Computed values

[transition-state theory on RPBE with PBEsol's prefactor] isolated Sn adatom at the A step of stepped Pt(111) (square microfacet) (remark: the same calculation in r2SCAN+rVV10 missed its lab check on barriers): per-path rate constant for adatom hopping on the terrace at 25 °C = 2.2e+09 s⁻¹, per-path rate constant for adatom hopping on the terrace at 100 °C = 8.4e+09 s⁻¹, per-path rate constant for adatom hopping on the terrace at 250 °C = 3.9e+10 s⁻¹
[transition-state theory on RPBE with PBEsol's prefactor] one Fe adatom at the triangular-microfaceted B step of the Hf(0001) surface (remark: the same calculation in r2SCAN+rVV10 missed its lab check on barriers; the adatom is metastable, as it's lower once it enters or rearranges the surface; functionals disagree on its spin): per-path rate constant for adatom hopping on the terrace at 25 °C = 1.3e+11 s⁻¹, per-path rate constant for adatom hopping on the terrace at 100 °C = 2.8e+11 s⁻¹
[transition-state theory on PBEsol] one adsorbed Ti atom at a B-type step (triangular, {111}-like step face) on Ti(0001) (remark: the same calculation in r2SCAN+rVV10 missed its lab check on barriers; functionals disagree on its spin; only a scale, as the barrier is under 3 kT): per-path rate constant for adatom hopping on the terrace at 25 °C = 1e+11 s⁻¹, per-path rate constant for adatom hopping on the terrace at 100 °C = 1.7e+11 s⁻¹, per-path rate constant for adatom hopping on the terrace at 250 °C = 3.1e+11 s⁻¹, per-path rate constant for adatom hopping on the terrace at 400 °C = 4.3e+11 s⁻¹
[transition-state theory on r²SCAN+rVV10] a single Bi adatom at an A step (with a square microfacet) of Au(111) (remark: this method missed its lab check on barriers): per-path rate constant for adatom hopping on the terrace at 25 °C = 5.5e+09 s⁻¹, per-path rate constant for adatom hopping on the terrace at 100 °C = 1.7e+10 s⁻¹, per-path rate constant for adatom hopping on the terrace at 250 °C = 6.4e+10 s⁻¹
[transition-state theory on RPBE with PBEsol's prefactor] a single Pt adatom at an A step (with a square microfacet) of Ru(0001) (remark: the same calculation in r2SCAN+rVV10 missed its lab check on barriers): per-path rate constant for adatom hopping on the terrace at 25 °C = 4.7e+07 s⁻¹, per-path rate constant for adatom hopping on the terrace at 100 °C = 4e+08 s⁻¹, per-path rate constant for adatom hopping on the terrace at 250 °C = 4.6e+09 s⁻¹, per-path rate constant for adatom hopping on the terrace at 400 °C = 1.8e+10 s⁻¹
[transition-state theory on RPBE with r²SCAN+rVV10's prefactor] isolated Au adatom at the A step of stepped Os(0001) (square microfacet) (remark: the same calculation in r2SCAN+rVV10 missed its lab check on barriers): per-path rate constant for adatom hopping on the terrace at 25 °C = 9e+09 s⁻¹, per-path rate constant for adatom hopping on the terrace at 100 °C = 2.3e+10 s⁻¹
[transition-state theory on PBEsol with r²SCAN+rVV10's prefactor] isolated Hf adatom at the A step of stepped Ir(111) (square microfacet) (remark: the same calculation in r2SCAN+rVV10 missed its lab check on barriers): per-path rate constant for adatom hopping on the terrace at 25 °C = 59000 s⁻¹, per-path rate constant for adatom hopping on the terrace at 100 °C = 1.9e+06 s⁻¹, per-path rate constant for adatom hopping on the terrace at 250 °C = 1e+08 s⁻¹, per-path rate constant for adatom hopping on the terrace at 400 °C = 9.5e+08 s⁻¹
[transition-state theory on RPBE] single Nb adatom at a close-packed step of fcc Co(100) (remark: the same calculation in r2SCAN+rVV10 missed its lab check on barriers; the adatom is metastable, as it's lower once it enters or rearranges the surface): per-path rate constant for adatom hopping on the terrace at 25 °C = 310 s⁻¹, per-path rate constant for adatom hopping on the terrace at 100 °C = 28000 s⁻¹, per-path rate constant for adatom hopping on the terrace at 250 °C = 4.8e+06 s⁻¹, per-path rate constant for adatom hopping on the terrace at 400 °C = 8.4e+07 s⁻¹
[transition-state theory on r²SCAN+rVV10] stepped W(110) surface with a single Zn adatom at a close-packed step (remark: this method missed its lab check on barriers; the slab's magnetism may be an artefact): per-path rate constant for adatom hopping on the terrace at 25 °C = 6.3e+06 s⁻¹, per-path rate constant for adatom hopping on the terrace at 100 °C = 8.1e+07 s⁻¹, per-path rate constant for adatom hopping on the terrace at 250 °C = 1.5e+09 s⁻¹, per-path rate constant for adatom hopping on the terrace at 400 °C = 7.4e+09 s⁻¹